Simulation summary

Compound, System, Theory, Remark, Transition level above valence band of amorphous HfO2 (+2/+1) [eV]
V_O with 2 added F near the a-HfO2/a-SiO2 interface, 2.0 Å into the amorphous HfO2 from interface 1, HISS, one site in one model; a metastable level in HSE06; involves a charge at which the stack's own anions bond to each other; the same calculation in HSE06 missed its lab check, 2.14